Compound & Space group & System & Functional & Result \\
\hline
Ti$_3$W$_2$Si$_3$O(10-12) slab & #193 & - & r2SCAN meta-GGA & surface energy σ 2.31 J/m^2 \\
monocalcium aluminate & #11 & Na interstitial defect & the study of a defect (r2SCAN, against HSE06's band edges, with one trapped carrier's self-interaction removed) & E$_f$(defect) at E$_F$ = (E$_V$ + E$_C$)/2 for the most favorable chemical potentials -0.07 eV; formation energy of interstitial Na at mid-gap, referenced to elemental Na -0.26 eV \\
Sc3ZrAs4 & P4/mmm & (110) surface & r2SCAN meta-GGA & surface energy σ 0.72 J/m^2 \\
SrHgSn$_2$P$_2$ (strontium mercury tin phosphide) & #164 & - & r2SCAN+rVV10 & net spin moment 0.00 μB/atom \\
CsPt3IrTe2S6 & P-3m1 & - & r2SCAN+rVV10, with faces that a learned potential relaxed and DFT didn't & E$_f$ (5 nm NP, from slabs relaxed by MLIP, not DFT) -0.457 eV per atom \\
La3Ge5 & P-62m & - & r2SCAN meta-GGA & bulk modulus B 68 GPa \\
NaLiGe & R-3m & - & r2SCAN+rVV10 & net spin moment 0.00 μB/atom \\
Sr$_2$AlSbO$_6$ & #225 & - & r2SCAN meta-GGA & atomic volume 11.7 Å³ per atom \\
LiY(CN2)2 & Pbcn & - & r2SCAN+rVV10 & atomic volume 12.8 Å³ per atom \\
Pd-Cu-Au-Zn compound PdCu$_6$Au$_6$Zn$_3$ & #123 & (001) surface, slab: large & RPBE & RPBE-calculated oxygen adsorption energy ΔE_O* 2.63 eV; energy of adsorption of OOH (GGA-RPBE) 4.42 eV; E$_{ads}$(O) − E$_{ads}$(OOH) (RPBE) -1.79 eV \\
GdY$_7$Si$_8$O$_{28}$ & #1 & - & HSE06 hybrid DFT & theoretical electronic band gap 6.98 eV \\
KScGeO4 & Pnma & - & r2SCAN+rVV10 & atomic volume 15.4 Å³ per atom \\